Q: What does r2SCAN ΔSCF on r2SCAN+rVV10 geometries give for a Mo atom (in C12H31MoN4; bonded to 4 N, and to O of the surface) of reacted Mo(NtBu)2(NMe2)2 (turned into C12H31MoN4 (with H from the slab, on O)) on Si(100)-(2×1):H,OH with one of each on every dimer and all OH along the same edge of the row (adsorbate coverage of 0.42 per nm²) (remark: not checked against measurements; the surface is metastable, as it has a lower form; other products may be lower; less sure, as electrons probably drifted into a level that the hole pulls down; less sure for a transition metal in a compound)?
A: The core-level Mo 3d5/2 binding-energy shift (relative to Mo bonded to 4 N in gaseous Mo(NtBu)2(NMe2)2) is -0.15 eV and the final-state (screening) part of the Mo 3d5/2 shift (relative to Mo bonded to 4 N in gaseous Mo(NtBu)2(NMe2)2) is -1.13 eV.